Task: estimate the PBEsol result for Bi-site Si (SiBi) in tetragonal Bi2SmO4Cl in P4/mmm, #123 (sublattice concentration 1/8).
Answer: density of states within about 0.4 eV of the Fermi energy 0.726 states/eV per atom, degree of spin polarisation around EF 96.75 %, total spin magnetic moment of the cell 20.77 Bohr magnetons and largest atomic spin magnetic moment 5.064 Bohr magnetons

Q: What does r2SCAN give for Sn-site Ag (AgSn) in NiAs-type CuSn (sublattice concentration 1/16)?
A: The density of states within about 0.4 eV of the Fermi energy is 0.302 states/eV per atom.

Task: estimate the WC result for tetragonal ScPt6Al intermetallic in P4/mmm, #123.
Answer: density of states within about 0.4 eV of the Fermi energy 0.566 states/eV per atom

Task: estimate the PBEsol result for triclinic Zr5ScNbRh5 intermetallic in P1, #1 (short dopant–dopant distance).
Answer: density of states within about 0.4 eV of the Fermi energy 0.715 states/eV per atom and pairwise interaction energy ΔE_int (positive = repulsive) -0.110 eV

Task: estimate the MS1 result for orthorhombic Ti4Al3 intermetallic in Cmmm, #65.
Answer: density of states within about 0.4 eV of the Fermi energy 0.630 states/eV per atom

Q: What does PBEsol give for the neutral Cu interstitial (Cu_i) in rhombohedral Y2CS in R-3m, #166 (simulation box of 28 atoms)?
A: The density of states within about 0.4 eV of the Fermi energy is 0.115 states/eV per atom.

Q: What does SOGGA give for rhombohedral ZrTi6N7 (zirconium titanium nitride) in R-3m, #166?
A: The density of states within about 0.4 eV of the Fermi energy is 0.398 states/eV per atom.

Task: estimate the AM05 result for Ir-site Au (AuIr) in trigonal IrGe4 (iridium germanide) in P3121, #152 (sublattice concentration 1/6).
Answer: density of states within about 0.4 eV of the Fermi energy 0.232 states/eV per atom

Task: estimate the HISS result for tetragonal MgSc3Ru2 intermetallic in P4/mmm, #123.
Answer: density of states within about 0.4 eV of the Fermi energy 0.445 states/eV per atom

Task: estimate the r2SCAN+rVV10 result for a neutral Mn-on-Co antisite in V6MnCo in P4/mmm (32-atom cell).
Answer: density of states within about 0.4 eV of the Fermi energy 0.871 states/eV per atom

Q: What does PBEsol give for orthorhombic Ga3PtRh11La6As9 in C222, #21?
A: The density of states within about 0.4 eV of the Fermi energy is 0.654 states/eV per atom.

Task: estimate the HSE06 result for a neutral Hf vacancy defect (VHf) in tetragonal Mg2Hf2Ti intermetallic in I4/mmm, #139 (simulation box of 25 atoms).
Answer: density of states within about 0.4 eV of the Fermi energy 0.554 states/eV per atom

Q: What does r2SCAN-L give for monoclinic Ti3Pt5Ag4 intermetallic in Cm, #8?
A: The density of states within about 0.4 eV of the Fermi energy is 0.776 states/eV per atom.

Task: estimate the r2SCAN result for triclinic Sn6GeSi3 in P1, #1.
Answer: density of states within about 0.4 eV of the Fermi energy 0.116 states/eV per atom

Q: What does PBEsol give for a neutral Ag vacancy defect (VAg) in cubic SrPd4Ag intermetallic in F-43m, #216 (simulation box of 24 atoms)?
A: The density of states within about 0.4 eV of the Fermi energy is 0.606 states/eV per atom.

Task: estimate the r2SCAN result for N-site C (CN) in rhombohedral Sc3N2 (scandium nitride) in R-3m, #166 (sublattice concentration 1/14).
Answer: density of states within about 0.4 eV of the Fermi energy 0.553 states/eV per atom